Task: estimate the G0W0@r²SCAN + r²SCAN+rVV10 relaxation energies result for Nb_Sb in BiSbTe3 [P2/m, No. 10] (chemically ordered alloy) (remark: an unsure finite-size correction; spin-orbit coupling matters here, and is left out; less sure for a partly filled d or f shell; a charge may not be stable; not converged with the cell's size; not checked against measurements).
Answer: (2+/+) CTL above the VBM 0.32 eV

Q: What does DD-PBE0 on r²SCAN geometries give for a single interstitial Pt atom in a-Si2N2O (averaged over cells with only the lowest-energy site of each counted) (remark: not checked against measurements; a learned potential made the glass; the guest binds to a flaw of the glass in some cells; charge or spin leaves the guest in some cells; inside a band)?
A: The (3+/2+) CTL above the VBM is -0.54 eV.

Task: estimate the DD-RSH-CAM result for Ar_i in InAl3P4 [P-43m, No. 215] (chemically ordered alloy) (remark: the carriers may be the host's own; a lower state may be missing; this method missed its lab check).
Answer: (2+/0) CTL above the VBM 0.83 eV and (2+/0) CTL below the CBM 1.72 eV

Task: estimate the r²SCAN with HSE06 band edges result for Mo on Si's site in ZrSiO4 [I41/amd] (remark: less sure for a partly filled d or f shell; a charge may not be stable; an unsure finite-size correction; the carriers may be the host's own; the host's gap may be too narrow).
Answer: (3-/4-) CTL above the VBM 6.26 eV and (3-/4-) CTL below the CBM 0.18 eV

Q: What does DFT (r2SCAN) give for Os_Sn in rutile tin dioxide [P42/mnm, No. 136] (total magnetic moment 2 μB for q = +2 and 3 μB for q = +1, metastable configuration at q = +2) (remark: a lower electronic state was found; this method missed its lab check)?
A: The (2+/+) CTL above the VBM is 0.28 eV and the (2+/+) CTL below the CBM is 1.50 eV.

Task: estimate the HSE06 + a hydrogenic model with r²SCAN's band mass result for Li_i in YAl3N4 [Cm, No. 8] (chemically ordered alloy) (remark: a lower state may be missing; the host's gap may be too narrow; this method missed its lab check).
Answer: (+/0) CTL above the VBM 3.69 eV and (+/0) CTL below the CBM 0.04 eV

Task: estimate the hybrid DFT (HSE06) result for the (O_i–N_i) defect complex in diamond cubic silicon [Fd-3m, No. 227] (total magnetic moment 1 μB for q = 0 and 0 μB for q = -1) (remark: one charge is never the lowest (negative U)).
Answer: (0/-) CTL above the VBM 1.02 eV and (0/-) CTL below the CBM 0.12 eV

Q: What does DFT (r2SCAN) give for a single interstitial Pt atom in a-Al2O3 (averaged over cells with only the lowest-energy site of each counted) (remark: not checked against measurements; a learned potential made the glass)?
A: The (2+/0) CTL above the VBM is 1.52 eV and the (0/-) CTL above the VBM is 3.64 eV.

Task: estimate the DD-r²SCAN result for Tc on Cd's site in zinc-blende CdTe [F-43m] (net spin 4 μB at charge +1 and 5 μB at charge 0) (remark: the spin is unsure).
Answer: (+/0) CTL above the VBM 0.27 eV and (+/0) CTL below the CBM 1.53 eV

Q: What does DD-r²SCAN give for the (O_C–Ga_Si) defect complex in 4H-silicon carbide (global-minimum configuration found for each charge state) (remark: not checked against measurements)?
A: The (0/-) CTL above the VBM is 3.13 eV, the pressure coefficient of ε(0/-1) − EV is 10 meV/GPa and the d(EC − ET)/dp, 0/-1 level is -7 meV/GPa.

Task: estimate the PBEsol on r²SCAN geometries result for an extra Ti atom in amorphous AlN (mean over cells' lowest sites) (remark: not checked against measurements; a learned potential made the glass).
Answer: (4+/2+) CTL above the VBM 0.60 eV

Task: estimate the r²SCAN+rVV10 with HSE06 band edges result for Ti_i in rhombohedral bismuth selenide [R-3m, No. 166] (remark: a lower state may be missing; spin-orbit coupling matters here, and is left out; less sure for a partly filled d or f shell; a charge may not be stable; this method missed its lab check).
Answer: (4+/3+) CTL above the VBM 0.30 eV and (4+/3+) CTL below the CBM 0.51 eV

Task: estimate the DFT (r2SCAN) result for the (Sn_Si–Al_Si) defect complex in α-quartz silica [P3221, No. 154] (total magnetic moment 2 μB for q = +1 and 1 μB for q = 0, metastable configuration at q = 0) (remark: one charge would lose its carrier to a band; depends on the cell's size; this method missed its lab check).
Answer: (+/0) CTL above the VBM -0.20 eV and (+/0) CTL below the CBM 6.81 eV

Task: estimate the DFT (r2SCAN) result for Pt_Al in wurtzite aluminum nitride [P63mc, No. 186] (total magnetic moment 1 μB for q = +2 and 2 μB for q = +1) (remark: this method missed its lab check).
Answer: (2+/+) CTL above the VBM 0.27 eV and (2+/+) CTL below the CBM 4.64 eV

Task: estimate the hybrid DFT (HSE06) result for Ir_Al in GaAl7N8 [Cm, No. 8] (ordered alloy, Wyckoff position 4b, coordinated by 4 N at an average distance of 1.89 Å) (remark: spin-orbit coupling matters here, and is left out; less sure for a partly filled d or f shell; a charge may not be stable; the host's gap may be too narrow).
Answer: (2-/3-) CTL above the VBM 4.93 eV and (2-/3-) CTL below the CBM 0.29 eV

Q: What does hybrid DFT (HSE06) give for the (S_Ge–C_Ge) defect complex in diamond-cubic germanium (global-minimum configuration found for each charge state)?
A: The (+/0) CTL above the VBM is 0.24 eV, the pressure coefficient of ε(+1/0) − EV is -7 meV/GPa and the d(EC − ET)/dp, +1/0 level is 58 meV/GPa.